We ran DFT (r2SCAN) on Ta6O5N2 (I4/mmm) and found that its net moment is 0.0 μB per atom.

We ran DFT (PBEsol) on hexagonal Ta3AsSe2 (P-62m) and found that its net moment is 0.0 μB per atom.

We ran r²SCANh on hexagonal SnZnS2 (P63mc) and found that its net moment is 0.0 μB per atom.

When trigonal Ga3Ge2As3H4Cl4 (P3m1) is calculated with r²SCAN+rVV10, the net moment is 0.0 μB per atom.

We ran DFT (r2SCAN) on cubic Au7Mn (Fm-3m) and found that its net moment is 0.0 μB per atom.

We ran r²SCAN+rVV10 on tetragonal Sn4Au3SiP6 (I-42m) and found that its net moment is 0.0 μB per atom.

When orthorhombic CuRb3SiTe4 (P212121) is calculated with DFT (r2SCAN), the net moment is 0.0 μB per atom.

We ran DFT (r2SCAN) on cubic ordered Cd0.5Zn0.5I2 (P-43n) and found that its net moment is 0.0 μB per atom.

When CaAgBi (P63mc) is calculated with r²SCAN+rVV10, the net moment is 0.0 μB per atom.

We ran DFT (r2SCAN) on cubic Os6La4O19 (I23) and found that its net moment is 0.1 μB per atom.

We ran r²SCAN+rVV10 on K3Na3Bi2 (P-3m1) and found that its net moment is 0.0 μB per atom.

We ran r²SCAN+U on K5Ni2O4F (P4/nmm) and found that its net moment is 0.0 μB per atom.

We ran DFT (r2SCAN) on tetragonal In3Cu3Se2S4 (P-4m2) and found that its net moment is 0.0 μB per atom.

We ran DFT (r2SCAN) on orthorhombic NiCoFeMnB4 (Pmm2) and found that its net moment is 0.1 μB per atom.

When tetragonal SnAl2BeAs4 (I-42m) is calculated with hybrid DFT (HSE06), the net moment is 0.0 μB per atom.

We ran DFT (r2SCAN) on orthorhombic Pt3CaO6 (Immm) and found that its net moment is 0.0 μB per atom.

We ran hybrid DFT (HSE06) on tetragonal AlLiGe2P4 (I-4) and found that its net moment is 0.0 μB per atom.

We ran r²SCAN+U on rhombohedral Au6Pt3Co7Mg3Ag7O26 (R3) and found that its net moment is 0.0 μB per atom.

We ran DFT (r2SCAN) on hexagonal TcMgC2 (P63/mmc) and found that its net moment is 0.0 μB per atom.

We ran r²SCAN+rVV10 on monoclinic W4Ta3GeSi13 (C2) and found that its net moment is 0.0 μB per atom.

We ran DFT (r2SCAN) on trigonal Al20ScN19 (P3m1) and found that its net moment is 0.0 μB per atom.

When trigonal TiMg2O3 (P-3m1) is calculated with DFT (r2SCAN), the net moment is 0.0 μB per atom.

We ran DFT (r2SCAN) on tetragonal GaCo3Fe8 (P4/mmm) and found that its net moment is 2.3 μB per atom.

When KOsO3 (R-3) is calculated with r²SCAN+rVV10, the net moment is 0.0 μB per atom.